According to harmonic transition-state theory on RPBE//rev-vdW-DF2, decomposition of adsorbed Rh(C2H5)F to adsorbed RhF and adsorbed C2H5 on Al/Rh-terminated RhAl(110) (remark: further bonds break past the saddle) has a log10 of the forward rate coefficient in s⁻¹ at 200 °C of 3.6, a log10 of the forward rate coefficient in s⁻¹ at 300 °C of 5.2, a log10 of the forward rate coefficient in s⁻¹ at 400 °C of 6.4 and a base-10 logarithm of the per-site reverse rate constant in s⁻¹ at 300 °C and unit coverages of 9.8.
At the LDA level, wurtzite GaN doped with 25% In on the cation sites (relaxed lattice parameters and positions (zero stress), one Ga36In12N48 SQS, no configurational averaging) (remark: not checked against measurements) shows a thickness-extensional coupling factor squared, k_t² of 2.4 %.
According to LC-ωPBE-D3(BJ)/SMD//B3LYP-D4, the aqueous cleavage of the Si-N bond of Si(OH)3-NHSiH3 (a cluster model of silicon nitride) by HF with H3PO4 (3 further explicit waters, etchant at 1 mol/L, its parts already together, associative path) (remark: this method missed its lab check) has a complexation free energy at 25 °C (reactant complex minus separated reactants) of 22.3 kJ mol⁻¹, a free energy of the Si–F bond-forming transition state TS1 relative to the isolated reactants at 25 °C of 44.4 kJ mol⁻¹, a G_rel of the intermediate (adduct, 25 °C, separated reactants as reference) of -6.7 kJ mol⁻¹ and a relative Gibbs energy of the post-reaction complex (25 °C, separated reactants as zero) of -48.3 kJ mol⁻¹.
At the PBEsol on r²SCAN geometries level, an extra Na atom in borosilicate glass with four B to 15 Si (Fermi level at mid-gap) (remark: not checked against measurements; the glass is a bond-switching model) shows an equilibrium charge state of 1 e.